1. ordered YSc0.5In0.5N2 [C2]: LAK (remark: doubtful: it includes the strain energy of another functional's geometry) formation energy per atom -1.4 eV/atom
2. Ni2CuSe6 [C2/m]: r²SCAN+rVV10 formation energy per atom -0.2 eV/atom
3. Ti8Ni3Ag [P4/mmm]: PBEsol formation energy per atom -0.3 eV/atom
4. In2CO [R-3m]: r²SCAN+rVV10 (remark: doubtful: it includes the strain energy of another functional's geometry) formation energy per atom -0.2 eV/atom
5. ordered Sn0.5Ge0.5O2 [Cm]: LAK formation energy per atom -1.8 eV/atom
6. CaZrNi2Sb2 [R3m]: r2SCAN formation energy per atom -0.8 eV/atom
7. Sn4PbTe5 [I4/m]: r2SCAN (remark: doubtful: it includes the strain energy of another functional's geometry) formation energy per atom -0.3 eV/atom
8. ZrMo2SiC4 [P3m1]: PET-OMAD-S (machine-learned potential) formation energy per atom 0.1 eV/atom
9. Tl4MoS4 [P-43m]: LDA formation energy per atom -0.3 eV/atom
10. In5GaP4Sb2 [Cm]: r2SCAN formation energy per atom -0.3 eV/atom
11. LaZnPTe [R-3m]: rev-vdW-DF2 formation energy per atom -0.9 eV/atom
12. MnCr4Ir4 [Imm2]: r2SCAN (remark: not the ground state; doubtful) formation energy per atom -0.1 eV/atom
13. Cu3ScAl2Se6 [C2]: rVV10 formation energy per atom -0.7 eV/atom
14. WAu2 [P6/mmm]: RPA@r²SCAN (remark: doubtful: it includes the strain energy of another functional's geometry) formation energy per atom 0.6 eV/atom
15. BaCaSnO4 [Cmc21]: HSE06 formation energy per atom -2.4 eV/atom
16. Cd3Bi2S2Cl8 [C2/m]: SevenNet-l3i5+D3(BJ) (machine-learned potential) formation energy per atom -1.0 eV/atom
17. ordered Cs0.25Li0.75TaO3 [Im-3]: r2SCAN formation energy per atom -2.8 eV/atom
18. Ag3SbTe4 [C2/m]: PET-MAD-S 1.6 (machine-learned potential) formation energy per atom -0.1 eV/atom
19. CaAu3Ni2 [P6/mmm]: PBEsol formation energy per atom -0.2 eV/atom
20. Zr5Si4 [R-3m]: PBEsol formation energy per atom -0.6 eV/atom; vs experiment: Zr5Si4 (P41212): formation enthalpy = -195.3 kcal/mol (298 K)
21. Ga5Sn3 [P4/mmm]: r2SCAN formation energy per atom 0.2 eV/atom
22. MgSc2O4 [Cmce]: PBEsol formation energy per atom -3.2 eV/atom
23. Sn2TiPbO6 [P4mm]: HSE06 (remark: doubtful: it includes the strain energy of another functional's geometry) formation energy per atom -1.9 eV/atom
24. PtCuGaMg [F-43m]: RPA@r²SCAN formation energy per atom -0.5 eV/atom